Calculated properties

Ba5Nb3TaO15 in P-3m1, #164, disordered solid solution by HSE06 -> computed Eg 4.2 eV
Mg6Ir in Cmcm, (111) surface, ending in Mg over Mg, Mg, Mg and Ir by r2SCAN -> outward shift δz of outer Mg atoms with respect to mid-slab -0.14 Å
Ni2CeSb2 in P4/nmm, #129, Va_Ce (q = 0) defect, Ce-rich by r2SCAN -> formation energy of the unrelaxed defect 4.26 eV, ΔM_tot 1.2 μ_B
GeSiO4 in P3121, #152, Va_O defect, site 6c at 0.11 0.7 0.28 by HSE06 (remark: further charges may be stable) -> (2+/0) defect level above the top of the valence band 2.56 eV, (2+/0) defect level below the bottom of the conduction band 3.95 eV
B4 zinc oxide, Na_Zn-Mg_Zn pair by r2SCAN (remark: a level of Na_Zn may be missing) -> pairing energy for Mg_Zn (q = 0) + Na_Zn (q = -1) → (Mg_Zn-Na_Zn) (q = -1) (energy released on pairing) -0.01 eV
AgZnPO4 in P21/c, N on O's site, site 4e at 0.48 0.54 0.72, in the growth that favours it most by r2SCAN with HSE06 band edges -> formation energy with the Fermi level at midgap 3.98 eV
argutite (germanium dioxide), N_O-Al_Ge pair by r2SCAN -> (-/2-) defect level above the top of the valence band 2.19 eV
NbTe2 (niobium ditelluride) in R3m, #160 by r2SCAN+rVV10 -> E_exf 22.5 meV/Å^2, exfoliation energy 89 meV/atom, ionisation energy of the monolayer 5.19 eV
wurtzite aluminum nitride in P63mc, #186, N_i-Ge_Al pair by PBE0 -> pairing energy for Ge_Al (q = +1) + N_i (q = +1) → (Ge_Al-N_i) (q = +2) (energy released on pairing) -0.86 eV, pairing energy for Ge_Al (q = +1) + N_i (q = 0) → (Ge_Al-N_i) (q = +1) (energy released on pairing) 0.02 eV, pairing energy for Ge_Al (q = +1) + N_i (q = -1) → (Ge_Al-N_i) (q = 0) (energy released on pairing) 0.82 eV, pairing energy for Ge_Al (q = -1) + N_i (q = -1) → (Ge_Al-N_i) (q = -2) (energy released on pairing) 1.30 eV
Sr1.1Ba1.9V2O8 in R-3m, #166, disordered solid solution by HSE06 -> computed band gap including spin-orbit coupling 5.33 eV, computed Eg (direct) 5.57 eV, computed bowing parameter b of the energy gap 0.07 eV
TlZnSm in P63/mmc, #194, (11-24) slab, outermost layer TlZnSm, subsurface TlZnSm by r2SCAN -> mean in-plane tensile surface stress 0.5 N/m
α-quartz SiO2 in P3221, C on Si's site next to P on Si's site by HSE06 -> pairing energy for p-type limit, EF = Ev (energy released on pairing) -0.41 eV, pairing energy for EF = Ev + Eg/2 (energy released on pairing) 0.39 eV, pairing energy for neutral pair from neutral constituents (energy released on pairing) 1.30 eV
C15 Co2Ti, isolated P solute atom by r2SCAN (remark: it replaces Co) -> solution energy at the solubility limit 0.97 eV, misfit volume ΔV -2.5 Å³ per solute atom
AgSrAsO4 in Cmcm, #63, F_O defect, site 8f at 0 0.25 0.56 by r2SCAN with HSE06 band edges -> (+/-) defect level above the top of the valence band 1.76 eV, (+/-) defect level below the bottom of the conduction band 1.36 eV
NaAs in P212121, neutral Na vacancy, site 4a at 0.15 0.34 0.79, Na-rich by r2SCAN -> formation energy of the unrelaxed defect 1.73 eV
post-perovskite magnesium metagermanate in Cmcm, #63, (011) slab, outermost layer O, subsurface O and O, from the bulk band edges by r2SCAN -> electron affinity 5.0 eV
NiGdP in P63/mmc, #194, (10-14) slab, outermost layer NiP, subsurface 2 Gd by r2SCAN -> outward shift δz of outer Ni atoms with respect to mid-slab -0.21 Å, outward shift δz of outer P atoms with respect to mid-slab -0.16 Å
monoclinic gallium oxide, Ga_i-N_O pair by HSE06 (remark: N_O–Ga_i(+4) may not be converged) -> magnetic moment (q = +4) 0 μ_B
CrH16C8O2Br2 in P-1, #2, (011) slab, outermost layer H, subsurface 2 H, C, HC (out of H2C), HC, a half-occupied layer of H, C, H, O, H (out of H2C) and Br, from the bulk band edges by r2SCAN+rVV10 -> IP 2.4 eV
V3AlO9 in C2/c, #15, O_i defect, in the growth that favours it most by r2SCAN with HSE06 band edges -> formation energy in the +2 charge state with the Fermi level at the valence band maximum 0.50 eV, formation energy in the +1 charge state with the Fermi level at the valence band maximum 0.51 eV, formation energy in the 0 charge state with the Fermi level at the valence band maximum 2.32 eV, formation energy in the -2 charge state with the Fermi level at the valence band maximum 6.84 eV
Sn2Sr3O7 in Cmcm, #63 by r2SCAN -> minimum Sn–O interatomic distance 2.05 Å, minimum Sr–O interatomic distance 2.42 Å
RbYSeO3Cl2 in P-1, #2, (011) slab, outermost layer Cl, subsurface O by r2SCAN -> outward shift δz of outer Cl atoms with respect to mid-slab -0.01 Å
mangangordonite (MnAl2(PO4)2(OH)2·8H2O) by r2SCAN+U -> computed Eg 4.2 eV
GaMg2PN4 in Pmn21, #31, (230) slab, outermost layer MgGa (out of Mg4Ga2P2N4), subsurface N, N, Mg3GaP2N4 (out of Mg4Ga2P2N4) and N, from the bulk band edges by HSE06 -> IP 5.0 eV
Ca(N3)2 (calcium azide) in Fddd, #70, H_i defect, in equilibrium with the phases into which the crystal would decompose by r2SCAN with HSE06 band edges -> formation energy in the +1 charge state with the Fermi level at the valence band maximum -0.26 eV, formation energy in the 0 charge state with the Fermi level at the valence band maximum 1.86 eV, formation energy in the -1 charge state with the Fermi level at the valence band maximum 5.12 eV
GaAgSiSe4 in I-4, #82, Va_Si defect by r2SCAN+rVV10 with HSE06 band edges (remark: further charges may be stable) -> 0–0 transition energy for electron capture starting from charge state 0 1.43 eV, Franck–Condon shift for electron capture at charge 0 1.08 eV, average phonon energy for electron capture in charge state 0 16 meV, S (Huang–Rhys, lower bound) for e⁻ capture at q = 0 69.3, classical electron capture barrier ΔEb (initial charge 0) 0.03 eV
Ba2BS6 in P21/c, #14, (001) slab, outermost layer Ba, subsurface S and S by r2SCAN+rVV10 -> outward shift δz of outer Ba atoms with respect to mid-slab -0.44 Å
AgPdSrGe2 in I-4m2, #119, (001) slab, outermost layer Sr, subsurface Ge and, on the other side, outermost layer Ge, subsurface PdAg by r2SCAN -> mean surface energy γ 1.00 J/m^2, half the trace of the mean surface stress tensor (tensile positive) -0.6 N/m
alpha-pentatantalum trisilicide, isolated Sc solute atom by r2SCAN (remark: it replaces Ta; with a chemical potential of -0.94 eV for the replaced atom) -> solution energy E_sol (elemental solute reference) -1.25 eV
Sr7ZrB6O18 in R-3, #148, Li_Sr defect, site 18f at 0.04 0.46 0.32 by r2SCAN with HSE06 band edges (remark: further charges may be stable) -> number of unpaired electrons (q = 0) 1, number of unpaired electrons (q = -1) 0.00
double perovskite strontium magnesium tungstate in I4/m, #87, H_i defect by r2SCAN with HSE06 band edges (remark: further charges may be stable) -> zero-phonon line for hole capture in charge state 0 3.60 eV, reorganisation energy λ for hole capture by a centre of charge 0 0.99 eV, mean energy of the phonons coupled to hole capture by a centre of charge 0 80 meV, lower bound on the electron–phonon coupling strength (Huang–Rhys S) for hole capture at defect charge 0 12.3, classical hole capture barrier (q = 0) 1.72 eV, Eem (radiative h⁺ capture, initial charge 0) 2.61 eV
InPd3 in Pm-3m, #221, (100) slab, outermost layer PdIn, subsurface 2 Pd and, on the other side, outermost layer 2 Pd, subsurface PdIn by r2SCAN -> mean surface energy γ 1.43 J/m^2, half the trace of the mean surface stress tensor (tensile positive) 1.9 N/m